OFR2 gives PdAuSn (I4mm) a DOS within ~0.2 eV of E_F of 0.374 states/eV per atom and a ⟨v_F⟩ of 9.080 10⁵ m/s.

HSE06 gives In substituting for Si in Ag3SiF7 (Cm) (1-in-4 replacement) a calculated max. energy gap near E_F of 2.409 eV, a calculated E_LUMO − E_HOMO of 0.040 eV, a M_tot per cell of 1 Bohr magnetons and a maximum atom-resolved spin moment of 0.248 Bohr magnetons.

HSE06 gives NbCrSi (P-62m) a calculated electronic band gap of 0.00 eV.

PBEsol predicts that Mo substituting for Sc (site 1 of 3) in Sc5HfN6 (C2/m) (1-in-15 replacement) has a DOS within ~0.4 eV of E_F of 0.171 states/eV per atom.

CAM-B3LYP predicts that a neutral vacancy on the O sublattice (site 3 of 4) in BaThP2O8 (C2/c) (calculated in a cell of 48 atoms) has a calculated max. energy gap near E_F of 8.461 eV and a calculated E_LUMO − E_HOMO of 8.461 eV.

r²SCAN predicts that RbCrS2O8 (P-3) has a calculated max. energy gap near E_F of 3.122 eV and a calculated E_LUMO − E_HOMO of 3.122 eV.

vdW-DF-C09 gives Ti12Sn3Pb (Imm2) (remark: doubtful: it includes the strain energy of another functional's geometry) an E_f of -0.27 eV per atom.

LDA gives Sb substituting for Se (site 1 of 5) in ordered CdSe0.625Te0.375 (Pm) (1-in-10 replacement) (remark: doubtful: it includes the strain energy of another functional's geometry) a substitution energy E_sub of 1.93 eV.

HISS predicts that Fe substituting for Ti in Ti3NbN4 (Pm-3m) (1-in-12 replacement) (remark: doubtful: the cells may be in different spin or electronic states, so their differences needn't come from the stated change) has a DOS within ~0.4 eV of E_F of 0.239 states/eV per atom.

HSE12s predicts that a film, in (001) orientation, of ordered Cd0.5Hg0.5Te (~12 Å thick, indexed on the ordered crystal's axes, outermost Te replaced by Se) has a calculated minimum direct band gap of 1.349 eV.

LDA predicts that Te substituting for S in SnPt2SSe5 (P3m1) (1-in-4 replacement) (remark: doubtful: it includes the strain energy of another functional's geometry) has a substitution energy E_sub of -0.01 eV.

HSE06 gives Au substituting for Rh in La2Rh3Ni (R-3m) (1-in-12 replacement) a substitution energy E_sub of 0.30 eV.

DD-r2SCANH gives Zn3In2Ge3N8 (Pm) a calculated max. energy gap near E_F of 1.458 eV and a calculated E_LUMO − E_HOMO of 1.458 eV.

vdW-DF2 gives InGa2Al3SbP5 (R3) (remark: doubtful: it includes the strain energy of another functional's geometry) an E_f of -0.45 eV per atom.

HSE06 predicts that Ge3SeTe2 (P3m1) has an average electron effective mass of 0.22 m₀.

PET-OMat-S (machine-learned potential) predicts that the Ba5AgZn4 (110) surface (P4/mmm) (11.3 Å thick) has a specific surface energy of 0.31 J/m².